cubic InIrZrMg (space group F-43m, No. 216) by LDA -> lowest q = 0 optical phonon frequency ν_opt (minus sign if imaginary) 139.2 cm-1
RhPtAl2 (space group P4/mmm) by vdW-DF -> lowest q = 0 optical phonon frequency ν_opt (minus sign if imaginary) 57.26 cm-1
PtGeO (space group Pca21) by GGA-PBEsol -> lowest q = 0 optical phonon frequency ν_opt (minus sign if imaginary) 100.3 cm-1, ⟨ε∞⟩ 13.18, long-wavelength refractive index n∞ averaged over polarisation directions 3.630
rhombohedral In4BAs4Sb (space group R3m, No. 160) by MACE-MPA-0 (machine-learned potential) -> lowest q = 0 optical phonon frequency ν_opt (minus sign if imaginary) 28.26 cm-1
TiPt2Al (space group P4/mmm) by HSE -> lowest q = 0 optical phonon frequency ν_opt (minus sign if imaginary) 79.97 cm-1
Mg2Cd3S3Se2 (space group R3m) by PET-OMat-S (machine-learned potential) -> lowest q = 0 optical phonon frequency ν_opt (minus sign if imaginary) 28.63 cm-1
hexagonal GaMo4GeC2 (space group P-6m2, No. 187) by MACE-MPA-0 (machine-learned potential) -> lowest q = 0 optical phonon frequency ν_opt (minus sign if imaginary) 59.07 cm-1
rhombohedral CuN2 (space group R-3m, No. 166), with the lattice vectors of CuO2 by LDA -> lowest q = 0 optical phonon frequency ν_opt (minus sign if imaginary) 430.9 cm-1
wurtzite magnesium selenide (space group P63mc, No. 186), -2.25% [1-100] uniaxial strain by GGA-PBEsol -> lowest q = 0 optical phonon frequency ν_opt (minus sign if imaginary) 51.80 cm-1, ⟨ε∞⟩ 4.730, long-wavelength refractive index n∞ averaged over polarisation directions 2.175 [measured: unstrained MgSe (phase not stated): refractive index = 2.44 (at 589 nm); unstrained MgSe (rock salt, Fm-3m): electronic permittivity = 5.9]
orthorhombic ordered Sn0.1Si0.4Ge0.5 (space group Imm2, No. 44) by MACE-MPA-0 (machine-learned potential) -> lowest q = 0 optical phonon frequency ν_opt (minus sign if imaginary) 62.25 cm-1
orthorhombic HfNAt (space group Pmmn, No. 59) by rev-vdW-DF2 -> lowest q = 0 optical phonon frequency ν_opt (minus sign if imaginary) 31.46 cm-1
CaHfN2 (space group Pmmn) by GGA-PBEsol -> lowest q = 0 optical phonon frequency ν_opt (minus sign if imaginary) -31.60 cm-1
SiSn (space group P63mc) by WC -> lowest q = 0 optical phonon frequency ν_opt (minus sign if imaginary) 43.26 cm-1
HfLi4Zn (space group F-43m) by GGA-PBEsol -> lowest q = 0 optical phonon frequency ν_opt (minus sign if imaginary) 87.66 cm-1
monoclinic VRh3As4 (space group Pm, No. 6) by MACE-MPA-0 (machine-learned potential) -> lowest q = 0 optical phonon frequency ν_opt (minus sign if imaginary) 81.78 cm-1
trigonal ZnCdMg2O4 (space group P3m1, No. 156) by r²SCAN+D4 -> lowest q = 0 optical phonon frequency ν_opt (minus sign if imaginary) 49.25 cm-1